Calculated properties

When a neutral F vacancy in K2RuF6 (space group P-3m1) (27-atom cell) is calculated with r2SCAN, the spin polarization near EF is -99.52 %.

We ran LDA on In₅Cu₂Sr (001) (space group C2/m) (8.1 Å film) and found that its γ_surf is 0.91 J m⁻².

We ran OFR2 on the point defect Te_{Sb} (site 3 of 4) in Al₄GaAsSb₄ (space group R3m) (1 in 28) (remark: doubtful: it includes the strain energy of another functional's geometry) and found that its substitution energy E_sub is -0.12 eV.

When La2PtGa (space group P21/m) is calculated with PBEsol, the heat of formation is -0.81 eV/atom.

When a (110) film of MgPdAuZn (about 13 Å thick) is calculated with HSE06, the theoretical Eg is 0.00 eV.

We ran BEEF-vdW on Au substituting for Ti in delta′-Ti2N (space group I41/amd) (1 in 20) and found that its electronic DOS in a window of about ±0.4 eV centered on the Fermi energy is 0.579 states/eV per atom.

When HgPb₂S₃ (space group C2/m) is calculated with r2SCAN+SOC, the electron effective mass m* is 0.22 m₀.

When the point defect Hf_{Lu} (site 2 of 2) in X1-Lu₂SiO₅ (1 in 8) is calculated with PBEsol, the cell parameter a is 8.978 Å, the lattice parameter b is 6.626 Å, the cell length c is 6.573 Å, the doped-site bond distance d_avg, averaged over the 7 nearest neighbours is 2.217 Å and the relative change in mean atomic volume is -0.424 %.

When a sheet of YBiO2I2 (space group P4mm) (3 layers) is calculated with HSE06+D3 (remark: doubtful), the E_vac − E_VBM is 6.79 eV.

When GaSrN (100) (space group P4/nmm) (5.7 Å film) is calculated with HSEsol (remark: doubtful: this k-mesh is coarse for a metal), the E_vac − E_VBM is 3.88 eV.

When the (0001) surface of Cu3In (space group P63/mmc) (10.7 Å film) is calculated with PBEsol, the work function Φ is 4.70 eV.

When the point defect Ta_{Ga} in GaS (space group R3̄m) (1 in 14) is calculated with HSE06+D3(BJ) (remark: doubtful: it includes the strain energy of another functional's geometry), the substitution energy E_sub is 2.51 eV.

We ran PBEsol on a neutral Te interstitial in Sc4GaTe2Se (space group P2/m) (32-atom cell) (remark: doubtful: a label or description may not fit the structure that was computed) and found that its electronic DOS in a window of about ±0.4 eV centered on the Fermi energy is 0.476 states/eV per atom.

We ran HSE06 on CuBiBaS₃ (space group Cmcm) and found that its median photon energy hν for optical transitions is 5.597 eV.

When the (110) surface of Ti2Pd2GaBi (space group I-42d) (8.6 Å film) is calculated with HSE03, the theoretical Eg is 0.25 eV.

We ran HSE06 on the point defect Ge_{Sb} in Pd₆Y₂Sb₃ (space group P31m) (1 in 9) and found that its electronic DOS in a window of about ±0.4 eV centered on the Fermi energy is 0.345 states/eV per atom.

We ran PET-MAD-S 1.6 (machine-learned potential) on BaBF₅ (space group Amm2) and found that its volume per atom is 13.8 A^3/atom.

When NiPdTl12 (space group I4/mmm) is calculated with vdW-DF3-opt2 (remark: doubtful: the cell and its end members may not have kept one structure), the ΔH_mix relative to PdTl₆ (P4/mmm) and NiTl₆ (P4/mmm) is 0.258 meV atom⁻¹.

When Ru₅Si (space group P2/m) is calculated with r2SCAN (remark: doubtful: the cells may differ in a second way, such as a distortion that only some of them made, so their differences needn't come from the stated change), the cell length c is 6.046 Å.

We ran HSE06 on Pt₂Te (0001) (space group P6₃/mmc) (13.0 Å film) and found that its work function Φ is 4.98 eV.

When Al₂Cu₂Ca (100) (space group I4/mmm) (6.2 Å film) is calculated with HISS, the work function Φ is 3.71 eV.

When Heusler SnRu₂Cr is calculated with r2SCAN (remark: not the ground state), the electronic DOS in a window of about ±0.4 eV centered on the Fermi energy is 0.327 states/eV per atom, the spin polarization near EF is 76.70 %, the largest local spin magnetic moment μ_spin is 2.576 Bohr magnetons and the local orbital moment on the most magnetic species is -0.004 Bohr magnetons.

When a neutral Se-on-S antisite in Pb2SSe (space group P4/nmm) (32-atom cell, from the pure elements) is calculated with PET-OMat-S (machine-learned potential), the E_f is -0.03 eV.

When the point defect Ge_{Si} (site 2 of 4) in WSi₄C₅ (space group P3m1) (1 in 16) is calculated with mBEEF, the electronic DOS in a window of about ±0.4 eV centered on the Fermi energy is 0.190 states/eV per atom.

When CsCl-type IrYb (110) (9.3 Å film) is calculated with N12 (remark: doubtful: this method may have relaxed the cell to another structure than the given one), the electronic DOS in a window of about ±0.2 eV centered on the Fermi energy is 1.185 states/eV per atom.

We ran PBEsol on the neutral point defect Al_{Fe} in AlPd₆Fe (space group P4/mmm) (32-atom cell) and found that its electronic DOS in a window of about ±0.4 eV centered on the Fermi energy is 0.782 states/eV per atom, its spin polarization near EF is -6.59 %, its total spin moment per cell is 12.66 Bohr magnetons and its largest local spin magnetic moment μ_spin is 3.307 Bohr magnetons.

We ran r2SCAN+rVV10 on the point defect Pb_{Tl} in ZrTl₂Br₆ (space group C2/m) (1 in 8) and found that its total spin moment per cell is 1 Bohr magnetons and its largest local spin magnetic moment μ_spin is 0.520 Bohr magnetons.

We ran r2SCAN on a neutral S interstitial in Cd5Zn2STe6 (space group P1) (28-atom cell, from the pure elements) and found that its E_f is 0.90 eV.

When the neutral point defect Va_{Ta} (next to 5 As, 3 P and 3 Ta) in MoTa₃As₄P₄ (space group Cm) (36-atom cell, from the pure elements) is calculated with r2SCAN, the E_f is 4.77 eV.

We ran BEEF-vdW on Ni₂ZrMg (110) (space group Fm3̄m) (8.7 Å film) and found that its electronic DOS in a window of about ±0.2 eV centered on the Fermi energy is 0.732 states/eV per atom.

When the point defect Hf_{In} (site 1 of 4) in GaIn₂As₂Sb (space group Pm) (25% Hf) is calculated with r2SCAN, the cell parameter a is 7.538 Å, the lattice parameter b is 4.296 Å, the cell length c is 10.63 Å, the doped-site bond distance d_avg, averaged over the 4 nearest neighbours is 2.643 Å and the relative change in mean atomic volume is 0.283 %.

We ran r2SCAN+rVV10 on Mg substituting for In in In4PAsSb2 (space group I-42m) (1 in 16) (remark: doubtful) and found that its substitution energy E_sub is -0.13 eV.